a-InGaZnO4, Ga atom (bonded to 5 O; 3.91 Å from the defect) at an O vacancy (charge 0; the missing O was bonded to 2 In, 1 Ga and 1 Zn; nearest metals In at 2.0 Å, In at 2.1 Å, Ga at 2.4 Å, Zn at 2.4 Å and In at 3.2 Å) by HSE06 on r²SCAN geometries (remark: such values missed their lab check; a learned potential made the glass) → C_Q(⁷¹Ga) 10.8 MHz